First-principles data

theta-Al$_{2}$O$_{3}$(001) slab, 22.0 Å slab by GGA-PBE => E$_{vac}$ − E$_{VBM}$ 6.55 eV
HfTaSe$_{4}$ [P2/m], freestanding sheet, layer count 2 by DFT-LDA => work function φ 5.12 eV
anatase HfO$_{2}$(110) slab, 4.2 Å slab by AM05 => electron affinity 2.10 eV; vs observed: HfO2 (phase not stated): electron affinity = 2.7 eV
Li$_{9}$Si$_{4}$ [P6$_{3}$/mmc] by GGA-PBE => computed energy band gap 0.00 eV
MoReS$_{4}$ [Pm], freestanding sheet, layer number N = 1 by rev-vdW-DF2 => work function φ 4.73 eV
PtBi2 [P31m], (10-10) surface, 11.6 Å film by r²SCAN+SOC (remark: doubtful: it includes the strain energy of another functional's geometry) => surface energy σ 0.66 J/m2
TiNbB2 [Pmn21], (100) surface, 4.6 Å film by GGA-PBE => surface energy σ 3.26 J/m2
TiTaC$_{2}$(11$\bar{2}$0) slab [R$\bar{3}$m], 6.2 Å slab by GGA-PBE => work function φ 3.66 eV
ordered Sn$_{0.5}$Ge$_{0.5}$STe$_{0.5}$Se$_{0.5}$, freestanding sheet by HSE06 hybrid DFT (remark: doubtful: this k-mesh is coarse for a metal) => work function φ 5.29 eV
ordered MoSSe$_{0.5}$Te$_{0.5}$, iron-for-molybdenum substitution (next to 3 S, 2 Se and 1 Te) in a sheet, x_Fe = 12.5% by GGA-PBE (remark: doubtful) => E$_{vac}$ − E$_{VBM}$ 4.19 eV
TaSi$_{2}$(001) slab [Fddd], 13.0 Å slab by GGA-PBEsol => DOS within ~0.2 eV of E$_{F}$ 0.612 states/eV per atom
Ga$_{2}$AlP$_{2}$As(11$\bar{2}$0) slab [P3m1], 7.8 Å slab by RPBE => electron affinity 3.95 eV